HSE06 predicts that Bi2SrTe4 (R-3m) has a calculated E_gap of 1.29 eV.